Computed values

S-doped 2H-MoTe2 (P63/mmc) with 2.08% of Te sites substituted (5.4×10²⁰ cm⁻³), ordered uncharged dopants in a bulk layered crystal, r2SCAN+rVV10-optimized lattice of the undoped material, spin-orbit effects ignored / HSE06 on r²SCAN+rVV10 geometries (remark: not checked against measurements) / conduction band velocity normalized to the undoped band's at the level one electron per dopant would reach (corrected for the dopant array's band folding) 0.98 / Bloch spectral weight of the unfolded CB where EF would lie if each dopant donated one electron 93 % / fraction of conduction-band weight on sulfur at the level one electron per dopant would fill to 0.3 % / projected weight of the undoped conduction band on the atom to be replaced, at the level one electron per dopant would reach 0.5 %
I-substituted In2O3 (Ia-3, 2.08% of O atoms replaced, dopant density 9.5×10²⁰ cm⁻³), non-SOC calculation, ordered array of neutral impurities, host at its undoped r2SCAN lattice constants / DFT (r2SCAN) (remark: not checked against measurements) / band velocity at the Fermi surface normalized to the undoped band's (corrected for the dopant array's band folding) 0.99 / fraction of spectral weight remaining in the unfolded band at the Fermi surface (FS) 94 % / proportion of the band's wavefunction weight on I sites at E = EF 1.5 % / pre-doping band weight on the replaced atom at EF 0.9 %
MgZnO2 (Pmc21) with Ce on 3.12% of the Zn sites (6.6×10²⁰ cm⁻³), ordered alloy, periodic array of neutral dopants, at the undoped r2SCAN lattice, no spin-orbit coupling / LAK on r²SCAN geometries (remark: not checked against measurements) / band velocity at the Fermi surface normalized to the undoped band's (corrected for the dopant array's band folding) 0.96 / fraction of spectral weight remaining in the unfolded band at the Fermi surface (FS) 92 % / proportion of the band's wavefunction weight on Ce sites at E = EF 6.2 % / pre-doping band weight on the replaced atom at EF 1.0 %
Zn2SnO4 (P4122) with Si on 6.25% of the Sn sites (7.7×10²⁰ cm⁻³), periodic array of neutral dopants, at the undoped r2SCAN lattice, no spin-orbit coupling / TASK on r²SCAN geometries (remark: not checked against measurements) / conduction band velocity normalized to the undoped band's at the level one electron per dopant would reach (corrected for the dopant array's band folding) 0.99 / Bloch spectral weight of the unfolded CB where EF would lie if each dopant donated one electron 98 % / fraction of conduction-band weight on silicon at the level one electron per dopant would fill to 0.3 % / projected weight of the undoped conduction band on the atom to be replaced, at the level one electron per dopant would reach 1.5 %